First-principles data

Q: What does LC-ωPBE-D3(BJ)/SMD//B3LYP-D4 give for the aqueous cleavage of the Si-F bond of Si(OSiH3)3-F (a cluster model of fluorinated SiO2) by acid hydrolysis with H3O⁺ (associative pathway, 3 additional explicit waters, etchant concentration 1 mol/L) (remark: this method missed its lab check; probably too high, as the hydronium must stay beside the bond)?
A: The Gibbs energy of the reactant complex relative to the separated reactants (25 °C) is 47.9 kJ/mol, the Gibbs energy of the first transition state relative to the separated reactants (Si-O forms, 25 °C) is 83.4 kJ/mol, the Gibbs energy of the intermediate relative to the separated reactants (adduct, 25 °C) is 77.0 kJ/mol, the Gibbs energy of the second transition state relative to the separated reactants (Si-F breaks and 2 H transfers, 25 °C) is 107.2 kJ/mol and the Gibbs energy of the product complex relative to the separated reactants (25 °C) is 64.6 kJ/mol.

Task: estimate the LC-ωPBE-D3(BJ)/SMD//B3LYP-D4 result for cleavage of the Si–C bond in SiF3-CH3, a molecular model of low-k organosilicate glass, by the F⁻ ion in water (associative pathway, 3 additional explicit waters, etchant concentration 1 mol/L) (remark: this method missed its lab check).
Answer: Gibbs energy of the reactant complex relative to the separated reactants (25 °C) 38.4 kJ/mol, Gibbs energy of the first transition state relative to the separated reactants (Si-F forms and Si-O forms, 25 °C) 96.8 kJ/mol, Gibbs energy of the intermediate relative to the separated reactants (adduct, 25 °C) 28.5 kJ/mol, Gibbs energy of the second transition state relative to the separated reactants (Si-C breaks and H transfer, 25 °C) 128.9 kJ/mol and Gibbs energy of the product complex relative to the separated reactants (25 °C) -93.5 kJ/mol

Q: What does LC-ωPBE-D3(BJ)/SMD//B3LYP-D4 give for the aqueous cleavage of the Ge-Ge bond of Ge(OH)3-GeH3 (a cluster model of germanium) by HF (3 further explicit waters, etchant at 1 mol/L, associative path) (remark: this method missed its lab check)?
A: The Gibbs energy of the reactant complex relative to the separated reactants (25 °C) is 20.8 kJ/mol, the Gibbs energy of the first intermediate relative to the separated reactants (adduct, 25 °C) is 53.5 kJ/mol, the Gibbs energy of the second intermediate relative to the separated reactants (with the bond broken and a new group on the center, 25 °C) is 170.8 kJ/mol and the Gibbs energy of the product complex relative to the separated reactants (25 °C) is 22.4 kJ/mol.

Q: What does r2SCAN-D4/SMD//B3LYP-D4 give for the aqueous cleavage of the Si-Si bond of SiH2(OH)-Si(SiH3)2GeH3 (a cluster model of SiGe) by HF (3 further explicit waters, etchant at 1 mol/L, associative path) (remark: this method missed its lab check)?
A: The Gibbs energy of the reactant complex relative to the separated reactants (25 °C) is 18.6 kJ/mol, the Gibbs energy of the first transition state relative to the separated reactants (Si-F forms and 2 H transfers, 25 °C) is 49.0 kJ/mol, the Gibbs energy of the first intermediate relative to the separated reactants (adduct, 25 °C) is 44.1 kJ/mol, the Gibbs energy of the second transition state relative to the separated reactants (Si-Si breaks, 25 °C) is 57.4 kJ/mol, the Gibbs energy of the second intermediate relative to the separated reactants (with the bond broken and a new group on the center, 25 °C) is 41.2 kJ/mol and the Gibbs energy of the product complex relative to the separated reactants (25 °C) is -72.7 kJ/mol.

Q: What does LC-ωPBE-D3(BJ)/SMD//B3LYP-D4 give for the aqueous oxidation of the Ge-Ge bond of GeH(SiH3)2-GeH3 (a cluster model of SiGe) by HO2⁻ (3 more waters included explicitly, 1 mol dm⁻³ etchant, oxidation proceeds stepwise) (remark: this method missed its lab check)?
A: The Gibbs energy of the reactant complex relative to the separated reactants (25 °C) is 20.3 kJ/mol, the Gibbs energy of the first transition state relative to the separated reactants (Ge-O forms and Ge-Ge breaks, 25 °C) is 106.6 kJ/mol, the Gibbs energy of the intermediate relative to the separated reactants (with the bond broken and nothing in its place, 25 °C) is 88.9 kJ/mol, the Gibbs energy of the second transition state relative to the separated reactants (Ge-O forms and O-O breaks, 25 °C) is 152.9 kJ/mol and the Gibbs energy of the product complex relative to the separated reactants (25 °C) is -308.4 kJ/mol.

Q: What does DLPNO-CCSD(T)/CBS//B3LYP-D4 plus ωB97M-V/SMD solvation give for the aqueous cleavage of the Si-H bond of Si(NH2)3-H (a cluster model of hydrogen-rich nitride or polysilazane) by water (associative pathway in pure water, 3 extra explicit H2O) (remark: this method missed its lab check)?
A: The Gibbs energy of the reactant complex relative to the separated reactants (25 °C) is 16.0 kJ/mol, the Gibbs energy of the first transition state relative to the separated reactants (Si-O forms and H transfer, 25 °C) is 81.0 kJ/mol, the Gibbs energy of the first intermediate relative to the separated reactants (adduct, 25 °C) is -9.8 kJ/mol, the Gibbs energy of the second transition state relative to the separated reactants (Si-O forms and 2 H transfers, 25 °C) is 67.6 kJ/mol, the Gibbs energy of the second intermediate relative to the separated reactants (adduct, 25 °C) is -14.8 kJ/mol and the Gibbs energy of the third transition state relative to the separated reactants (Si-H breaks, 25 °C) is 64.4 kJ/mol.

Task: estimate the LC-ωPBE-D3(BJ)/SMD//B3LYP-D4 result for the aqueous oxidation of the Si-Si bond of Si(SiH3)2(OH)-SiH3 (a cluster model of silicon) by HO2⁻ (6 further explicit waters, etchant at 1 mol/L, multistep oxidation) (remark: this method missed its lab check).
Answer: Gibbs energy of the reactant complex relative to the separated reactants (25 °C) -8.6 kJ/mol, Gibbs energy of the first transition state relative to the separated reactants (Si-O forms, 25 °C) 33.3 kJ/mol, Gibbs energy of the intermediate relative to the separated reactants (adduct, 25 °C) 17.7 kJ/mol, Gibbs energy of the second transition state relative to the separated reactants (Si-O forms, Si-Si breaks, O-O breaks and H transfer, 25 °C) 36.9 kJ/mol and Gibbs energy of the product complex relative to the separated reactants (25 °C) -515.0 kJ/mol

Q: What does ωB97M-V/C-PCM//B3LYP-D4 give for the wet-etch reaction in which aqueous OH⁻ breaks the Si-Si bond of silicon modeled as a Si(OH)F2-SiH3 cluster (associative pathway, 3 additional explicit waters, etchant concentration 1 mol/L) (remark: this method missed its lab check)?
A: The Gibbs energy of the reactant complex relative to the separated reactants (25 °C) is -36.7 kJ/mol, the Gibbs energy of the first transition state relative to the separated reactants (Si-O forms and 2 H transfers, 25 °C) is 9.0 kJ/mol, the Gibbs energy of the intermediate relative to the separated reactants (adduct, 25 °C) is -56.3 kJ/mol, the Gibbs energy of the second transition state relative to the separated reactants (Si-Si breaks and H transfer, 25 °C) is -12.1 kJ/mol and the Gibbs energy of the product complex relative to the separated reactants (25 °C) is -168.4 kJ/mol.

Q: What does PBE0-D3(BJ)/SMD//B3LYP-D4 give for Si–N bond scission by aqueous HF/HCl in the SiN_x model cluster Si(NH2)3-N(SiH3)2 (reactants plus 3 explicit H2O, preformed etchant complex conc. 1 M, associative mechanism) (remark: this method missed its lab check)?
A: The Gibbs energy of the reactant complex relative to the separated reactants (25 °C) is -37.6 kJ/mol, the Gibbs energy of the first transition state relative to the separated reactants (Si-O forms, 25 °C) is -13.6 kJ/mol, the Gibbs energy of the first intermediate relative to the separated reactants (adduct, 25 °C) is -31.7 kJ/mol, the Gibbs energy of the second transition state relative to the separated reactants (2 H transfers, 25 °C) is -33.7 kJ/mol, the Gibbs energy of the second intermediate relative to the separated reactants (adduct, 25 °C) is -89.9 kJ/mol and the Gibbs energy of the third intermediate relative to the separated reactants (adduct, 25 °C) is -74.8 kJ/mol.

Task: estimate the r2SCAN-D4/SMD//B3LYP-D4 result for neutral Si–N hydrolysis of Si(OH)3-NH2 (Si3N4 cluster model) in water (associative pathway in pure water, 6 extra explicit H2O) (remark: this method missed its lab check).
Answer: Gibbs energy of the reactant complex relative to the separated reactants (25 °C) -5.1 kJ/mol, Gibbs energy of the first transition state relative to the separated reactants (Si-O forms, 25 °C) 24.6 kJ/mol, Gibbs energy of the first intermediate relative to the separated reactants (adduct, 25 °C) 19.0 kJ/mol, Gibbs energy of the second intermediate relative to the separated reactants (adduct, 25 °C) 26.9 kJ/mol, Gibbs energy of the third intermediate relative to the separated reactants (adduct, 25 °C) -20.4 kJ/mol and Gibbs energy of the fourth transition state relative to the separated reactants (Si-N breaks, 25 °C) -5.3 kJ/mol

Q: What does PBE0-D3(BJ)/SMD//B3LYP-D4 give for the cleavage of the Ti–O bond by aqueous F⁻ in the TiF3-OTi(OH)3 cluster model of TiO2 (3 additional explicit water molecules, 1 M etchant, pathway in which the metal first binds the incoming group) (remark: this method missed its lab check; includes the metal's uptake of water; the metal may hold too few waters; forms with a further bridge, which can be much lower, were left out)?
A: The Gibbs energy of the reactant complex relative to the separated reactants (25 °C) is -30.3 kJ/mol, the Gibbs energy of the first transition state relative to the separated reactants (Ti-F forms and H transfer, 25 °C) is -0.5 kJ/mol, the Gibbs energy of the first intermediate relative to the separated reactants (with the bond whole and a new group other than water on the metal, 25 °C) is -55.4 kJ/mol, the Gibbs energy of the second transition state relative to the separated reactants (3 H transfers, 25 °C) is -11.0 kJ/mol, the Gibbs energy of the second intermediate relative to the separated reactants (with the bond whole and a new group other than water on the metal, 25 °C) is -33.3 kJ/mol and the Gibbs energy of the third transition state relative to the separated reactants (Ti-O breaks, 25 °C) is -12.2 kJ/mol.

Task: estimate the ωB97M-V/C-PCM//B3LYP-D4 result for the aqueous cleavage of the Ge-O bond of GeF3-OSiH3 (a cluster model of SiGe's oxide) by HF (3 further explicit waters, etchant at 1 mol/L, associative path) (remark: this method missed its lab check).
Answer: Gibbs energy of the reactant complex relative to the separated reactants (25 °C) 43.1 kJ/mol, Gibbs energy of the first intermediate relative to the separated reactants (adduct, 25 °C) -7.1 kJ/mol, Gibbs energy of the second transition state relative to the separated reactants (Ge-F forms and H transfer, 25 °C) 0.4 kJ/mol, Gibbs energy of the second intermediate relative to the separated reactants (adduct, 25 °C) -28.8 kJ/mol, Gibbs energy of the third intermediate relative to the separated reactants (adduct, 25 °C) -47.4 kJ/mol and Gibbs energy of the fourth intermediate relative to the separated reactants (adduct, 25 °C) -11.3 kJ/mol